* amorphous In-Ga-Zn oxide (In:Ga:Zn = 1:1:4), O vacancy with one H 2.2 Å away (charge 0; as H on metal; the missing O was bonded to 4 Zn; the metals nearest to the vacant site are Zn at 1.5 Å, Zn at 2.3 Å, Zn at 2.9 Å, Zn at 3.1 Å and Zn at 3.2 Å): LAK on r²SCAN geometries (remark: not checked against measurements; a learned potential made the glass; it may ionize in a larger cell; this form is never the stable one in HSE06) standard deviation of the complete electron paramagnetic resonance line shape from hyperfine coupling to indium, gallium and hydrogen nuclei 5.4 mT, overall ESR hyperfine broadening from In, Ga and H nuclei (standard deviation σ, single dominant nucleus excluded) 4.6 mT, spin-density participation ratio normalised to a cell of about 160 atoms 0.048
* gas-phase oxidative-addition pathway from CoH(PF3)3 + CH3CH2I to CoH(C2H5)I(PF3)3: ωB97X-D3(BJ) singlet TS entropy relative to isolated reactants (T = 298 K, p = 1 bar) -191.1 J/(mol K), vibrational zero-point component of Δ‡H on the singlet PES referenced to the separated reactants 1.5 kJ mol⁻¹
* bare Pt(111) facet, reaction NMe2* → MeN=CH2* + H* (ligand's decomposition on a metal; following HNMe2 → NMe2* + H), periodic surface cell, 1.07 nm²: transition-state theory on RPBE//r²SCAN+rVV10 (remark: its electronic state is in doubt) log₁₀ of the first-order rate constant for barrier crossing at 100 °C, in s⁻¹ 9.5, log₁₀ of the first-order rate constant for barrier crossing at 200 °C, in s⁻¹ 10.0, log₁₀ of the first-order rate constant for barrier crossing at 300 °C, in s⁻¹ 10.3, log₁₀ of the first-order rate constant for barrier crossing at 400 °C, in s⁻¹ 10.6
* HCOOH* → CHOH* + O* on Ir(211) precovered with 1.8 CH2CHCH2/nm², cell cross-section 1.09 nm^2: rev-vdW-DF2 (remark: this method missed its lab check on clean surfaces' barriers) activation energy from the adsorbed reactant 0.71 eV, reverse activation barrier from the separately adsorbed products 1.21 eV, coverage-induced shift of the transition-state energy from its clean-surface value, both relative to the gas phase 0.09 eV
* elementary step AlHF2* + * → AlF2* + H* on Ni2Al3(10-11) with Al termination: RPBE//rev-vdW-DF2 activation energy from the adsorbed reactant 0.37 eV, transition-state energy relative to the gas-phase reactant -1.45 eV
* reaction Ta(NH2)(Cp)* → Ta(NH2)* + (Cp)* on N-terminated ε-TaN(10-11): r²SCAN+rVV10//rev-vdW-DF2 (remark: the same calculation in rev-vdW-DF2 missed its lab check; the saddle has no imaginary mode on a rigid slab; the surface itself rearranges) activation energy from the adsorbed reactant 2.53 eV
* amorphous oxide of Ga and Zn in the atomic ratio 1:5, Zn atom (bonded to 4 O; 3.84 Å from the defect) at interstitial H (charge -1; as a hydroxyl; nearest metals Zn at 2.5 Å, Zn at 2.5 Å, Zn at 2.6 Å, Zn at 2.6 Å and Zn at 2.9 Å): DFT (r2SCAN) (remark: not checked against measurements; a learned potential made the glass; it may ionize in a larger cell; metals trap two of the electrons, and in HSE06 such forms are almost never as stable as charge +1; includes a lasting rearrangement of the glass; without the cell's charged background, about 0.2 eV higher per unit of positive charge; with the core hole its sign may differ) initial-state contribution to the Zn 1s binding energy shift from the average over Zn atoms in the defect-free film -0.29 eV, change in the atom's initial-state Zn 1s binding energy on introducing the defect -0.18 eV
* gallium phosphide, magnesium-vacancy pair (Mg_Ga–V_P), charge +1, spin 1/2, about C3v symmetry, nucleus: P with 4 Ga at 2.36 Å, 5.77 Å from the atom with the most spin, mean of 6 alike: DD-PBE0 on HSE06 geometries (remark: this charge is never the stable one) spin density integrated over the atom's Voronoi cell 0.004 electrons
* amorphous In-Ga-Zn oxide (In:Ga:Zn = 1:2:1), O atom (bonded to 1 In, 1 Ga and 1 Zn at 1.81 to 2.19 Å), defect-free, quenched sample 7: DFT (r2SCAN) (remark: such values missed their lab check; a learned potential made the glass) ¹⁷O C_Q 5.23 MHz, EFG tensor asymmetry 0.12
* the gas-phase dissociation NbCl4(OiPr)⁻ → NbCl3(OiPr) + Cl⁻: ωB97M-V//ωB97X-D3(BJ) (remark: not checked against measurements) 0 K dissociation energy 2.43 eV
* gas-phase protonolysis AlH(CH3)2 + (CH3)3CNH2 → AlH((CH3)3CNH)(CH3) + CH4: transition-state theory with Eckart tunneling on r²SCAN-D4//ωB97X-D3(BJ) (remark: the same calculation in ωB97M-V missed its lab check on rates) common logarithm of the high-pressure limiting rate coefficient in cm³ molecule⁻¹ s⁻¹ at 100 °C -14.9, common logarithm of the high-pressure limiting rate coefficient in cm³ molecule⁻¹ s⁻¹ at 200 °C -15.0, common logarithm of the high-pressure limiting rate coefficient in cm³ molecule⁻¹ s⁻¹ at 300 °C -15.0, common logarithm of the high-pressure limiting rate coefficient in cm³ molecule⁻¹ s⁻¹ at 400 °C -15.0
* amorphous Ga-Zn oxide (Ga:Zn = 1:1), hydroxyl's O at interstitial H (charge -1; with two electrons trapped on metals): HSE06 ΔSCF on r²SCAN geometries (remark: a learned potential made the glass; without the cell's charged background, about 0.2 eV higher per unit of positive charge; some sites may ionize in a larger cell; most sites include a lasting rearrangement of the glass) ΔEB(O 1s) relative to the O average in the defect-free film (mean of 33 sites) 0.82 eV, O 1s core-level binding energy shift relative to the O average in the defect-free film (minimum over 33 sites) -0.01 eV, shift in O 1s core-electron binding energy (ΔCEBE) from the O average of the film without defects, maximum of 33 sites 1.67 eV, mean O 1s binding-energy shift of the 12 sites coordinated by 1 Ga and 1 Zn, referenced to the mean for O in the defect-free film 0.90 eV, mean O 1s binding-energy shift of the 8 sites coordinated by 1 Ga and 2 Zn, referenced to the mean for O in the defect-free film 0.99 eV, mean O 1s core-level binding-energy shift over the 6 sites bonded to 2 Zn (relative to the O mean in the defect-free film) 0.57 eV
* additional Cl atom in a-W2C, in one cell, at the highest saddle of the easiest endless path, with nearby atoms W 2.26, W 2.32, W 2.36, W 2.43, C 2.58 Å away, without zero-point energy: PBEsol on rescaled r²SCAN geometries (remark: not checked against measurements; the glass itself settled at a saddle, which makes this unsure; a most stable site has a host atom moved to another place, and a lower one may have been missed; for H in metallic glasses such barriers are mostly above the measured ones; a learned potential made the glass) diffusion activation energy 3.60 eV
* zircon-type hafnium silicate, phosphorus-titanium pair (P_Si–Ti_Hf), charge -3, spin 1, about C1 symmetry, nucleus: Hf with 8 O at 2.11 to 2.35 Å, 3.55 Å from the atom with the most spin: hybrid DFT (HSE06) spin density integrated over the atom's Voronoi cell 0.005 electrons, d-orbital spin population in the atom's PAW sphere 0.004 electrons
* Nb2N (P-31m), Cr migration by the vacancy mechanism, on Nb's site, paired with a vacancy of Nb: DFT (r2SCAN) Bader atomic charge of chromium in the transition-state configuration 0.51 e, magnetic moment of Cr at the transition state 1.52 μB, relaxation volume at the saddle point -6.8 Å³, shortest Cr–N separation in the transition-state geometry 2.03 Å, shortest Cr–Nb separation in the transition-state geometry 2.50 Å
* Fe(NO)2⁻ + CO channel of dissociative attachment to Fe(CO)(NO)2 in the gas phase: ωB97M-V//ωB97X-D3(BJ) (remark: not checked against measurements; spin-contaminated) 0 K thermochemical limit for the reaction -0.90 eV